Computed values

PET-MAD, in a cluster expansion on structures that the potential relaxed and DFT didn't predicts that ordered Mg₀.₂₅Zn₀.₇₅Te (I-42m, no. 121) (pair: Mg Zn) has an antisite fraction at 1000 K from an MLIP-based cluster expansion of 75 % and an ordering energy from an MLIP-based cluster expansion of -1 meV atom⁻¹.

PET-MAD, in a cluster expansion on structures that the potential relaxed and DFT didn't predicts that Ga₂Rh₂Sr (Fddd, no. 70) (pair: Ga Rh) has an antisite fraction at 1000 K from an MLIP-based cluster expansion of 0.0 % and an ordering energy from an MLIP-based cluster expansion of 344 meV atom⁻¹.